Task: estimate the transition-state theory on r²SCAN+rVV10 result for the reaction MoCl5 → MoCl4* + Cl* at a full inhibitor layer of acetylacetone (enol) (bound by Hacac + OH* → C5H7O2* + H2O; 3.3 per nm²) on a-HfO₂ (6.7 OH/nm²) (in-plane cell area 1.19 nm², pressure of the gas 10 Pa) (remark: not checked against measurements; an electron may have moved between the precursor and the surface; from a constrained structure, not a true saddle; in the adsorbed product the ligand only bridges to the surface; one patch of a glass that a learned potential made; the adsorbed precursor is ionized, so this holds only at about one per cell; the product can fall back, so it assumes a further step that takes 1 s; the top may be a constrained point on the way into the layer; the top of the way in, as none of the reaction's own was located; with estimated vibrations).
Answer: log10 of the site-normalized net reaction rate in s⁻¹ at 250 °C, with competing channels neglected -17.2, log10 of the site-normalized net reaction rate in s⁻¹ at 400 °C, with competing channels neglected -16.5 and log10 of the site-normalized net reaction rate in s⁻¹ at 550 °C, with competing channels neglected -16.0

Task: estimate the rev-vdW-DF2//r²SCAN+rVV10 result for the reaction OH* + PhPO3H2 → C6H6O3P* + H2O (PhPO3H2 = phenylphosphonic acid) on methylated amorphous SiO2 (a model of SiOCH), with 2.8 Si-CH3 and 1.4 OH per nm² (1.45 nm² cell) (remark: r2SCAN+rVV10 missed its lab check on barriers; a higher saddle may lie on the way; one patch of a glass that a learned potential made; the slab may have a lower form).
Answer: activation barrier from the adsorbed state 0.96 eV and energy of the transition state with respect to the separated reactants -0.36 eV

Q: What does transition-state theory on rev-vdW-DF2//r²SCAN+rVV10 give for bis(cyclopentadienyl)nickel adsorbed on a full inhibitor layer of butanethiol (bound by BuSH → C4H9S* + ½ H2; 5.6 per nm²) on pristine TiN(100) (in-plane cell area 1.78 nm², pressure of the gas 10 Pa) (remark: not checked against measurements; the reference layer relaxed to a lower form; with estimated vibrations)?
A: The base-10 logarithm of the equilibrium fractional coverage of the intact adsorbate at 250 °C, without reactions is -10.2.

Q: What does transition-state theory on r²SCAN+rVV10 give for the reaction Ru(EtCp)2 → Ru(EtCp)* + EtCp* (Ru(EtCp)2 = bis(ethylcyclopentadienyl)ruthenium) at a full inhibitor layer of butanethiol (bound by BuSH → C4H9S* + ½ H2; 6.1 per nm²), less one molecule per cell, on bare tungsten(110) (in-plane cell area 1.48 nm², pressure of the gas 10 Pa) (remark: not checked against measurements; a structure isn't fully relaxed; from a constrained structure, not a true saddle; the reference layer relaxed to a lower form; with estimated vibrations)?
A: The log10 A (s⁻¹), reaction from the adsorbed state, 250 °C is 12.6 and the log10(k/s⁻¹) from the adsorbed state at 250 °C is -32.0.